formula; symmetry; functional; result
Y4As2TeSe; P2/m; r²SCAN+rVV10; "imaginary dielectric function ε_2 (interband only) at 3 eV 7.0; imaginary dielectric function ε_2 (interband only) at 5 eV 9.5"
ordered Hf0.5Ti0.5Ni; R-3m; r2SCAN meta-GGA; "imaginary dielectric function ε_2 (interband only) at 0.5 eV 76; imaginary dielectric function ε_2 (interband only) at 0.75 eV 57; imaginary dielectric function ε_2 (interband only) at 1 eV 29; imaginary dielectric function ε_2 (interband only) at 1.25 eV 34; imaginary dielectric function ε_2 (interband only) at 1.5 eV 23; imaginary dielectric function ε_2 (interband only) at 2 eV 23"
Nb5Te4; I4/m; r2SCAN meta-GGA; "imaginary dielectric function ε_2 (interband only) at 0.5 eV 71; imaginary dielectric function ε_2 (interband only) at 0.75 eV 47; imaginary dielectric function ε_2 (interband only) at 1 eV 32; imaginary dielectric function ε_2 (interband only) at 1.25 eV 22; imaginary dielectric function ε_2 (interband only) at 1.5 eV 18; imaginary dielectric function ε_2 (interband only) at 2 eV 18"
La4AgC; C2/c; r2SCAN meta-GGA; "imaginary dielectric function ε_2 (interband only) at 0.5 eV 75; imaginary dielectric function ε_2 (interband only) at 0.75 eV 50; imaginary dielectric function ε_2 (interband only) at 1 eV 34; imaginary dielectric function ε_2 (interband only) at 1.25 eV 27; imaginary dielectric function ε_2 (interband only) at 1.5 eV 21; imaginary dielectric function ε_2 (interband only) at 2 eV 14"
SrYGa4; I-4m2; r2SCAN meta-GGA; "imaginary dielectric function ε_2 (interband only) at 3 eV 13; imaginary dielectric function ε_2 (interband only) at 5 eV 8.0"
Mg4Ag15In; P4/mmm; r2SCAN meta-GGA; "imaginary dielectric function ε_2 (interband only) at 3 eV 5.7; imaginary dielectric function ε_2 (interband only) at 5 eV 3.2"
BaNi2Sn2; C2/m; r2SCAN meta-GGA; "imaginary dielectric function ε_2 (interband only) at 0.5 eV 37; imaginary dielectric function ε_2 (interband only) at 0.75 eV 33; imaginary dielectric function ε_2 (interband only) at 1 eV 33; imaginary dielectric function ε_2 (interband only) at 1.25 eV 23; imaginary dielectric function ε_2 (interband only) at 1.5 eV 19; imaginary dielectric function ε_2 (interband only) at 2 eV 9.7"
SrCoZn3; Pm-3m; r2SCAN meta-GGA; "imaginary dielectric function ε_2 (interband only) at 3 eV 12; imaginary dielectric function ε_2 (interband only) at 5 eV 6.0"
Y6P5F; C2/m; r2SCAN meta-GGA; "imaginary dielectric function ε_2 (interband only) at 0.5 eV 17; imaginary dielectric function ε_2 (interband only) at 0.75 eV 7.1; imaginary dielectric function ε_2 (interband only) at 1 eV 4.0; imaginary dielectric function ε_2 (interband only) at 1.25 eV 2.5; imaginary dielectric function ε_2 (interband only) at 1.5 eV 1.9; imaginary dielectric function ε_2 (interband only) at 2 eV 3.2"
Ir2CuSi; Fm-3m; r2SCAN meta-GGA; "imaginary dielectric function ε_2 (interband only) at 0.5 eV 15; imaginary dielectric function ε_2 (interband only) at 0.75 eV 16; imaginary dielectric function ε_2 (interband only) at 1 eV 14; imaginary dielectric function ε_2 (interband only) at 1.25 eV 15; imaginary dielectric function ε_2 (interband only) at 1.5 eV 20; imaginary dielectric function ε_2 (interband only) at 2 eV 17"
La3Al3Si2; Cmcm; r2SCAN meta-GGA; "imaginary dielectric function ε_2 (interband only) at 0.5 eV 44; imaginary dielectric function ε_2 (interband only) at 0.75 eV 34; imaginary dielectric function ε_2 (interband only) at 1 eV 25; imaginary dielectric function ε_2 (interband only) at 1.25 eV 23; imaginary dielectric function ε_2 (interband only) at 1.5 eV 20; imaginary dielectric function ε_2 (interband only) at 2 eV 17"
ZrAs2; Pnma; r2SCAN meta-GGA; "imaginary dielectric function ε_2 (interband only) at 3 eV 24; imaginary dielectric function ε_2 (interband only) at 5 eV 14"